Simulation summary

LaCu₂BiO₂Te₂ (P4mm), neutral O vacancy (V(O)), supercell size: 32 atoms, reference: pure elements
functional: HSE06
remark: doubtful: it includes the strain energy of another functional's geometry
formation enthalpy: 4.0 eV

MgLaPd₂Al (P4/nmm)
functional: HISS
DOS within ~0.2 eV of EF: 0.515 states/eV per atom

BaAgF₅ (P1̄), (010) face, 13.5 Å slab
functional: AM05
remark: doubtful: it includes the strain energy of another functional's geometry
specific surface energy: 0.4 J m⁻²

Al₄In₂N₅As (P1)
functional: r²SCAN
atomic volume: 13 Å³ per atom

Ti3Ru (Fm-3m), (110) surface, 4.4 Å film
functional: r²SCAN
DOS within ~0.2 eV of EF: 1.099 states/eV per atom
spin polarization near the Fermi level: -8.02 %
highest spin magnetic moment among all atomic sites: 1.382 Bohr magnetons

Ir₈Ni₃ (C2/m)
functional: r²SCAN
length of lattice vector a: 8.449 Å
b: 3.738 Å
length of lattice vector c: 9.622 Å
calculated density: 19.36 g/cm3
average nearest-neighbor distance ⟨dNN⟩: 2.641 Å
angle β between the conventional lattice vectors a and c: 104.6 deg

TaSnSSe₃ (P3m1), Cl dopant on a S site (Cl(S)), 1 out of 4
functional: LDA
remark: doubtful: it includes the strain energy of another functional's geometry
substitution energy E_sub: -0.7 eV

Cd₅ZnO₆ (C2/m)
functional: r2SCAN+D3(BJ)-ATM
atomic volume: 12 Å³ per atom

4Hb-TaS2 (P63/mmc), Sn substituting for Ta (site 2 of 2), 1 in 12
functional: rVV10
DOS within ~0.4 eV of EF: 0.534 states/eV per atom

SrS₂O₆ (R3), isolated sheet, 1L nanosheet
functional: rVV10
formation enthalpy: -1.8 eV per atom

Y₂Se₂Te (Immm), Sb dopant on a Te site (Sb(Te)), 1 out of 7
functional: PBEsol
substitution energy E_sub: 1.9 eV

Ag₂TeS (Cmc2₁), neutral H interstitial (Hᵢ), supercell size: 32 atoms, reference: pure elements
functional: r²SCAN
formation enthalpy: 0.3 eV

SrCu₂Se₂ (P3̄m1)
functional: N12
calculated Eg^dir: 0.539 eV

HfZrN₂ (P6̄m2), Mo dopant on a Zr site (Mo(Zr)), 1 out of 9
functional: r²SCAN
substitution energy E_sub: 3.2 eV

Mg₂NiCu (Fm3̄m), (110) face, 8.7 Å slab
functional: r2SCAN+rVV10
DOS within ~0.2 eV of EF: 0.485 states/eV per atom

La₂O (P4/mmm)
functional: LDA
DOS within ~0.4 eV of EF: 0.849 states/eV per atom

LaAuSTe (R-3m), sheet, 2 layers
functional: rVV10
cleaving energy: 0.4 J m⁻²

CoPd₂Ni (P6̄m2), Fe dopant on a Ni site (Fe(Ni)), 1 out of 9
functional: PBEsol
substitution energy E_sub: -0.4 eV

B4 MgSe, I dopant on a Se site (I(Se)), 1 out of 36
functional: r²SCAN
length of lattice vector a: 4.243 Å
length of lattice vector c: 6.854 Å
average distance from the dopant site to its 4 nearest neighbors: 2.947 Å
ΔV/V (per-atom volumes): 1.574 %

Hf₂TiTe₆ (C2/m), isolated sheet, 2-layer-thick film
functional: r2SCAN+D3(BJ)
cleaving energy: 0.3 J m⁻²

chalcopyrite MgSiAs2 (I-42d), Nb substituting for Mg, 1 in 16
functional: r²SCAN
length of lattice vector a: 5.919 Å
length of lattice vector c: 10.69 Å
average distance from the dopant site to its 4 nearest neighbors: 2.596 Å
ΔV/V (per-atom volumes): 0.106 %

Sc₄AsSe₄ (I4/m), (001) face, 10.8 Å slab
functional: r²SCAN
specific surface energy: 0.4 J m⁻²

SrGeN₂ (P2₁/c), (001) face, 5.2 Å slab
functional: HSE06
calculated Eg^dir: 2.350 eV

MgTaIrZn (F-43m)
functional: MACE-MPA-0 (machine-learned potential)
bulk modulus B: 154 GPa

1T-PdSe₂, isolated sheet, 4-layer-thick film
functional: HSE06+D3(BJ)
calculated bandgap energy: 0.0 eV
expt.: PdSe2 (Pbca): band gap 1.37 eV (monolayer, indirect)

Sc2SnN (R-3m), (11-20) surface, 8.2 Å film
functional: r2SCAN+D3(BJ)
specific surface energy: 1.8 J m⁻²

Rb₂FeI₄ (P2₁), Cl dopant on an I site (Cl(I)) (site 1 of 4), 1 out of 16
functional: AK13
total spin moment ms of the cell: 16 Bohr magnetons
highest spin magnetic moment among all atomic sites: 3.552 Bohr magnetons

Fe5Pt4Pd (P2/m), (110) surface, 9.2 Å film
functional: r²SCAN
remark: doubtful: the cells may differ in a second way, such as a distortion that only some of them made, so their differences needn't come from the stated change
DOS within ~0.2 eV of EF: 0.561 states/eV per atom
spin polarization near the Fermi level: -58.71 %
highest spin magnetic moment among all atomic sites: 3.511 Bohr magnetons

half-Heusler TaCoSn (F4̄3m), Hf dopant on a Ta site (Hf(Ta)), 1 out of 8
functional: PBEsol
substitution energy E_sub: -0.2 eV

CaCdPH (P6₃mc), (112̄0) face, 10.5 Å slab
functional: HSE06
E_vac − E_CBM: 2.6 eV

PtNi3Si4 (P21/m), Sn substituting for Si (next to 6 Ni and 2 Si), 1 in 16
functional: HSE06
substitution energy E_sub: 0.9 eV

BaCu₂HfSe₄ (I222)
functional: HSE06
calculated bandgap energy: 2.2 eV